formula; symmetry; system; functional; remark; result
CuMg28MnO32; P4/mmm; -; r2SCAN+U; -; "ρ_calc 3.69 g/cm³; energy above the lowest-energy combination of other phases 18 meV atom⁻¹"
Ba2PdGe; P21/m; (101) surface; PBEsol; -; E_surf 0.54 J m⁻²
Sn14Te13S; R-3; -; HSEsol; -; ρ_calc 6.53 g/cm³
NaGdGe30Te24Se8; R3m; -; r2SCAN+rVV10; the magnetic order is undecided; magnetization M 0.11 μB/atom
LuScAs2; P6_3mc; -; r2SCAN; -; "shear modulus 62 GPa; Young's modulus 150 GPa"
Ba2BiAlO6; R-3m; -; HSE06; -; "theoretical minimum vertical gap between the valence and conduction bands 2.48 eV; theoretical E_g (with SOC) 2.51 eV"
TaSbO4F2; P3_2; -; r2SCAN; -; average volume per atom 14.0 Å3/atom
TaNi2Pt; I4/mmm; (112) surface, no spin; r2SCAN; -; workfunction 5.01 eV
Ca2Lu2O5; R-3m; (0001) surface; r2SCAN+rVV10; -; E_surf 0.37 J m⁻²
MgZn3(SeH)Se3Cl; P2_1/m; -; HSE06+D3; -; magnetization M 0.00 μB/atom
Al3Si; Pm-3m; (211) surface; r2SCAN; -; E_surf 0.80 J m⁻²
MgC2; P4_2/mnm; -; r2SCAN+rVV10, averaged at 300 K; -; mean hole effective mass m_h* 1.48 m_0